First-principles data

Zr<sub>Sc</sub> in ScPt<sub>2</sub>Ag in I4/mmm (1 in every 8 substituted) was studied in r2SCAN, where its unit cell dimension a equals 4.120 Å, its c-axis lattice parameter equals 7.785 Å, its average distance from the dopant site to its 12 nearest neighbors equals 2.866 Å and its relative change in volume per atom equals 0.277 %.